DFT results

Formula; System; Theory; Remark; Result
gas-phase oxidative addition of SiH4 to CoCl2 to form CoH(SiH3)Cl2; -; PBE0-D3(BJ)//ωB97X-D3(BJ); "the same calculation in ωB97M-V missed its lab check on activation energies; a lower saddle may exist; part of the path wasn't followed, so the barrier may be higher"; transition-state enthalpy at 298 K (relative to the separated reactants, sextet path) 358.9 kJ/mol
MeCHO adsorbed on β-Si3N4(0001) with 6.0 NH2 and 6.0 NH per nm²; 0.67 intact molecules per nm²; r2SCAN+rVV10; at best metastable, as a reacted form is lower in r2SCAN+rVV10; "deformation energy of the surface 0.01 eV; deformation energy of the adsorbate 0.00 eV; interaction energy of the deformed adsorbate and surface -0.44 eV; nonlocal dispersion term of the adsorption energy -0.18 eV"